Simulation summary

With PBEsol ΔSCF on r²SCAN+rVV10 geometries, we obtain for a surface Ti atom (bonded to 5 N and H; 0.1 Å below the adsorbate-free surface's top heavy atom) beside the adsorbed product of the step SiH2(NEt2)2 → SiH2(NEt2)* + NEt2* on clean TiN(100) surface (coverage = 0.86/nm2) (remark: its lab check passed, but had no case like this; the program warned about the relaxation's electronic state; its calibration, in a metal, may not carry over; the product may have lower forms) a Ti 2p3/2 core-level binding energy relative to EF (calibrated against one experimental peak) of 454.63 eV.

Calculations on a surface Ti atom (bonded to 5 O, and to N of the adsorbate; 1.5 Å below the adsorbate-free surface's top heavy atom; one of 2 alike) beside intact adsorbed Hf(NMe2)4 on hydroxylated anatase TiO2 (001) facet with 4.7 singly coordinated OH groups per nm² (coverage = 0.78/nm2) with HSE06 ΔSCF on r²SCAN+rVV10 geometries (remark: its lab check passed, but had no case like this; the real surface's full reconstruction is left out; its calibration, in a metal, may not carry over; at best metastable, as a reacted form is lower; less sure, as electrons probably drifted into a level that the hole pulls down; less sure for a transition metal in a compound) yield a Ti 2p3/2 BE (vs. E_vac of the adsorbate-free surface, one-point calibration to experiment) of 463.43 eV.

Calculations on a surface Ti atom (bonded to 7 Si, and to N and Ti of the adsorbate; 0.2 Å above the adsorbate-free surface's top heavy atom) beside reacted Ti(NEtMe)4 (split into C9H24N3Ti (on Si and Ti) and C3H8N (on Ti)) on clean C54-TiSi2(001) slab (coverage = 0.64/nm2) with RPBE ΔSCF on r²SCAN+rVV10 geometries (remark: its lab check passed, but had no case like this; the thin slab distorts; the surface is metastable, as it has a lower form; its calibration, in a metal, may not carry over; other products may be lower) yield a Ti 2p3/2 core-level binding energy relative to EF (calibrated against one experimental peak) of 454.18 eV.